DFT results

- triclinic Bi5SbWO12 (P1): r2SCAN meta-GGA (remark: doubtful) average electron effective mass 0.86 m₀
- tetragonal AgCd2GaSe4 (I-42m): HSE06 hybrid DFT average electron effective mass 0.11 m₀
- rhombohedral ThOHI (R-3m): vdW-DF2 average electron effective mass 2.84 m₀
- La2C2N4IBr (Pm): DFT (PBEsol) average electron effective mass 1.55 m₀
- Al2Te2ClBr (Cm): rVV10 average electron effective mass 0.33 m₀
- orthorhombic Hf2TiRu3Fe3Si3 (Imm2): r2SCAN meta-GGA (remark: doubtful) average electron effective mass 1.07 m₀
- Mg2GeO4 (Fddd): r2SCAN meta-GGA average electron effective mass 0.35 m₀
- rhombohedral MgVI4 (R-3m): SCAN+rVV10 (remark: doubtful) average electron effective mass 1.51 m₀
- Li4TiSnO6 (C2/m): WC (remark: doubtful) average electron effective mass 0.63 m₀
- monoclinic RbNaTl2BrCl3 (Pm): DFT (PBEsol) average electron effective mass 0.43 m₀
- monoclinic Ba2SnI6 (C2/m): rVV10 average electron effective mass 0.69 m₀
- tetragonal CsAcF4 (P4/mmm): WC average electron effective mass 0.50 m₀